Simulation summary

monoclinic HfO2 [P21/c], Cr on Hf's site, charge +2, spin 1, about C1 symmetry, nucleus: O with 1 Cr at 1.65 Å and 2 Hf at 2.30 to 2.81 Å, 1.65 Å from the atom with the most spin by DD-PBE0 on HSE06 geometries (remark: a lower, rearranged state exists) -> isotropic ¹⁷O hyperfine coupling a -0.48 MHz, axial ¹⁷O hyperfine coupling b (A∥ = a + 2b) 6.34 MHz, quadrupole coupling eQVzz/h of ¹⁷O -1.46 MHz, net spin on the atom (in its Voronoi cell) -0.094 electrons
α-quartz SiO2, P_{Si}–O_{i} center, charge 0, spin 1/2, about C2 symmetry, nucleus: O with 1 P at 1.57 Å, part of the defect and with the most spin by DFT-HSE06 -> isotropic ¹⁷O hyperfine coupling a -38.8 MHz, axial ¹⁷O hyperfine coupling b (A∥ = a + 2b) -128 MHz, quadrupole coupling eQVzz/h of ¹⁷O -10.5 MHz, field-gradient asymmetry η 0.79, net spin on the atom (in its Voronoi cell) 0.796 electrons, net s spin on the atom (in its PAW sphere) 0.010 electrons
α-Al2O3 [R-3c, no. 167], point defect Sb_{Al}, charge +1, spin 1/2, about C3 symmetry, nucleus: O with 4 Al at 1.84 to 2.00 Å, 4.2 Å from the atom with the most spin, mean of 3 alike by DD-PBE0 on HSE06 geometries (remark: this charge is never the stable one) -> isotropic ¹⁷O hyperfine coupling a -5.95 MHz, axial ¹⁷O hyperfine coupling b (A∥ = a + 2b) -1.18 MHz, net spin on the atom (in its Voronoi cell) 0.007 electrons